formula & symmetry & system & functional & remark & result \\
\hline
Hf5TaAg2 & P-4m2 & under uniaxial strain of +2.4% in the [001] direction, other dimensions fixed & hybrid DFT (HSE06) & - & near-Fermi-level density of states (DOS, window half-width ≈ 0.2 eV) 0.673 states/eV per atom; strain energy per atom 8.429 meV per atom; uniaxial stress (tension positive) 5.402 GPa \\
Y2Mo2O7 pyrochlore & - & (001) biaxial strain, ε = +2% & DFT (r2SCAN) & doubtful & strain energy per atom 10.24 meV per atom \\
Rb3KCu2Sb2 & Pm & - & PET-MAD-S 1.6+D3(BJ) (machine-learned potential) & doubtful: it relaxed to a cell whose proportions differ from the given one's by over 8% & compression modulus 19 GPa \\
NbPt3 & Pm-3m & fixed NbIr3 cell & DFT-PBEsol & - & near-Fermi-level density of states (DOS, window half-width ≈ 0.2 eV) 1.253 states/eV per atom; mean Fermi speed 2.722 10⁵ m/s; Hill shear modulus 114.7 GPa; Young's modulus (Voigt–Reuss–Hill average) 311.1 GPa; elastic stiffness constant C11 483.6 GPa; elastic stiffness constant C12 298.2 GPa \\
Fr2AsOF5 & I4mm & -2.4% [110] uniaxial strain & hybrid DFT (HSE06) & - & cell parameter a 6.403 Å; length of lattice vector c 9.876 Å; volumetric mass density 5.186 g/cm3; average nearest-neighbor distance ⟨dNN⟩ 2.096 Å; shortest O nearest-neighbour distance 1.656 Å; maximum first-shell bond length around oxygen 1.656 Å \\
Au4AgBi & C2/m & - & DFT-PBEsol & - & E_f 0.03 eV atom⁻¹ \\
Hf2ZrTiO8 & C2/m & - & DFT (r2SCAN) & doubtful & effective mass of electrons 1.19 m0 \\
K2ZrTaO6 & Fm-3m & (001) biaxial strain, ε = +0.75% & HSEsol & - & average volume per atom 13.5 Å^3/atom \\